Calculated properties

formula	space group	case	functional	remark	mean electron mass [m_e]
La2HfN2S2	P-6m2	-	GGA-PBE	doubtful: the gap is so narrow that the bands may be inverted	0.19
GeO4Si	No. 173	-	r²SCAN	-	0.54
barium strontium zirconium oxide BaSrZr2O6	No. 38	-	GGA-PBEsol	-	0.53
Mg6S5Se	No. 156	-	GGA-PBEsol	-	0.24
indium scandium oxide InScO3	No. 155	on the lattice of InGaO3	GGA-PBE	-	0.36
rubidium nickel fluoride Rb2NiF6	No. 225	-	GGA-PBEsol	-	3.24
N2SiZn	No. 156	-	TPSS	-	0.22
zinc tin bromide ZnSnBr6	No. 148	-	GGA-PBEsol	-	0.27